compound & case & theory & remark & result \\
\hline
pristine (1-102) facet of α-phase Al$_2$O$_3$ & C atom (bonded to H and 2 C; one of 3 alike) of intact adsorbed pyridine, surface coverage 0.82 nm⁻² & r2SCAN+rVV10 & - & d_C-H 1.08 Å; minimum C–C bond length 1.38 Å; maximum bond distance r$_{max}$(C–C) 1.39 Å; height above the topmost non-hydrogen atom of the adsorbate-free surface 3.5 Å \\
a-SiO$_2$ carrying 2.1 trimethylsilyloxy groups and 2.1 OH per square nanometre & C atom (in C5H10O2; bonded to 3 H and C; one of 3 alike) of reacted tBuCOOH (turned into C6H13O2 (with CH3 from the slab, on Si)), surface coverage 0.69 nm⁻² & r2SCAN+rVV10 & one small patch, and a learned potential made the glass; the surface is metastable, as it has a lower form; other products may be lower & d_C-H 1.09 Å; bond length d(C-C) 1.53 Å; height above the topmost non-hydrogen atom of the adsorbate-free surface 1.9 Å \\
hydroxylated monoclinic HfO2(-111), with 2.3 terminal OH and 2.3 bridging OH per nm² & C atom (in C10H24N3W; bonded to 3 H and C; 4.8 Å above the adsorbate-free surface's top heavy atom; one of 3 alike) of the adsorbed product of the step O-H* + W(NtBu)2(NMe2)2 → O-W(NtBu)2(NMe2)* + HNMe2, coverage 0.76 per nm² & r2SCAN+rVV10 & the product may have lower forms & d_C-H 1.09 Å; bond length d(C-C) 1.53 Å \\
bare zinc-blende ZnS(110) & C atom (bonded to 3 H and Si; one of 3 alike) of intact adsorbed SiMe3Cl, coverage 0.82 per nm² & r2SCAN+rVV10 & - & d_C-H 1.09 Å; d_C-Si 1.85 Å; height above the topmost non-hydrogen atom of the adsorbate-free surface 4.1 Å \\